Simulation summary

the reaction CH3NHC* → CH3NC* + H* on Ru(0001) was studied in rev-vdW-DF2 (remark: not checked against measurements), where its reaction energy (each species adsorbed separately) equals 0.15 eV.
Within r2SCAN+rVV10//rev-vdW-DF2, N(CH₃)₂ transfer from adsorbed Zn(N(CH₃)₂) to the Mo(110) surface leaving a bare Zn adatom (remark: this method puts whole depositions too far uphill) is found to have a reaction energy (each species adsorbed separately) of -0.49 eV.
The reaction [C2H3O2]* + Mo(PhEt)2 → [C2H3O2]Mo(PhEt)* + PhEt (Mo(PhEt)2 = bis(ethylbenzene)molybdenum) at a full inhibitor layer of acetic acid (bound by AcOH + OH* → C2H3O2* + H2O; 3.4 per nm²) on amorphous SiO₂ with 4.1 OH per 100 Å² of surface (surface cell area 1.45 nm²) was studied in rev-vdW-DF2//r2SCAN+rVV10 (remark: not checked against measurements; one patch of a glass that a learned potential made; the slab has a lower form), where its reaction energy (from the separated reactants to the adsorbed products) equals 0.52 eV.
the reaction CH2CH* → C2H2* + H* on Si-terminated C54-TiSi2(111) was studied in RPBE//rev-vdW-DF2 (remark: not checked against measurements), where its reaction energy (each species adsorbed separately) equals 0.06 eV.
CH₂C(CH₂)NCCHN* decomposition to CH₂C(CH₂)NC* + HCN* on an Ni-terminated δ-Ni₂Si(100) slab with axes labelled so that b < a < c was studied in RPBE//rev-vdW-DF2 (remark: not checked against measurements), where its reaction energy (each species adsorbed separately) equals 0.19 eV.
Within r2SCAN+rVV10//rev-vdW-DF2, Mo(HF)(NH)F₃* dissociation to Mo(NH)F₃* + HF* on β-Mo₂N(001) (Mo/N termination) (remark: this method puts whole depositions too far uphill) is found to have a reaction energy (each species adsorbed separately) of -0.07 eV.
Within r2SCAN on r2SCAN+rVV10 geometries, the reaction Si-C + NH3 → Si-NH2 + H-C of one molecule with one Si-C bond in amorphous silicon oxycarbide with 9% C and no H (modelled as Si42C10O64) (at one 1.97 Å bond picked as typical, with the attacked Si bonded to 3 O and 1 C, and the leaving C to 4 Si at angles of 100°, 110° and 111° to the bond) (remark: the same calculation in r2SCAN+rVV10 missed its lab check on reaction energies; the glass is a bond-switching model; other bonds change too) is found to have a reaction energy (from the free gas and the empty glass, negative if favourable) of 0.53 eV.
Within rev-vdW-DF2, the reaction Ir(acac)3* → Ir(CH3C(O)CC(CH3)O)(acac)2* + H* on Ir(111) precovered with 15.5 Si per nm² (1.61 nm² cell, acac: acetylacetonate) (remark: this method puts whole depositions too far uphill; an adsorbed state may be short-lived) is found to have a reaction energy (each species adsorbed separately) of -1.67 eV.